formula & system & functional & remark & in-plane stress σ along the 4.99 Å cell vector (bulk reference at the same strain, + tensile, − compressive) [GPa] & σ_yy of the identically strained bulk (in-plane y ⊥ 4.99 Å lattice vector, tensile > 0) [GPa] & unsigned in-plane shear stress of the strain-matched bulk in the direction of the 4.99 Å cell edge [GPa] & surface stress component parallel to the 4.99 Å lattice vector (positive = tensile) [N/m] & surface stress perpendicular to the 4.99 Å cell edge (tensile positive) [N/m] & absolute off-diagonal component of the surface stress tensor, with one axis along the 4.99 Å cell edge [N/m] \\
\hline
free-standing (100) slab of polar orthorhombic (Pca21) ZrO₂ with 6 cation layers & polar axis c, at -1.5% biaxial strain, bare & r2SCAN+rVV10 & not checked against measurements & -5.98 & -6.10 & 0.02 & 0.46 & 0.27 & 5.22 \\